Computed values

At the r²SCAN level, 1/3[11-20](0001) slip in ZrB2 in P6/mmm, hexagonal (interplanar spacing 1.78 Å at the slip plane) (remark: not checked against measurements) shows a unstable stacking fault energy (also relaxed sideways) of 2971 mJ/m² and a fraction of the slip at the energy's maximum (also relaxed sideways) of 0.38.